optB88-vdW//rev-vdW-DF2 gives the CH3CH* → CH3C* + H* step on ruthenium/silicon-terminated CsCl-type RuSi(110) (remark: the same calculation in rev-vdW-DF2 missed its lab check) an activation barrier from the adsorbed reactant of 0.19 eV.